First-principles data

tetragonal CoAg [P4/nmm]
functional: MACE-MPA-0 (machine-learned potential)
energy of formation: 0.2 eV/atom

BaSr2Nb3O9 [P4/mmm]
functional: SevenNet-0 (machine-learned potential)
remark: without LO-TO splitting
top optical phonon: 597 cm-1

rhombohedral ordered Mg$_{0.5}$Hg$_{0.5}$S [R3m]
functional: LDA
hole mass (harmonic mean over directions): 0.258 m_e
shear modulus (Hill average): 16.80 GPa
Young's modulus (Hill average): 46.31 GPa
elastic constant C11: 94.70 GPa
elastic constant C12: 54.78 GPa

Mo2SeTe3 [P3m1], -1% biaxial strain in the (0001) plane
functional: rev-vdW-DF2
calculated band gap: 0.7 eV

tetragonal Ti$_2$TaW$_3$Al$_{10}$ [P4mm]
functional: GGA-PBEsol
density of states within about 0.4 eV of the Fermi level: 0.503 states/eV per atom

tetragonal ScZr$_2$C$_3$ [I4/mmm], +4.5% biaxial strain in the (110) plane, other dimensions held
functional: LDA
density of states within about 0.2 eV of the Fermi level: 0.354 states/eV per atom
energy relative to the unstrained cell: 73.65 meV/atom
mean in-plane stress, positive in tension: 19.40 GPa

orthorhombic RuCoNiSi$_6$ [Imm2]
functional: GGA-PBEsol
density of states within about 0.2 eV of the Fermi level: 0.332 states/eV per atom

PbSnGe2 [P3m1]
functional: GGA-PBEsol
density of states within about 0.4 eV of the Fermi level: 0.154 states/eV per atom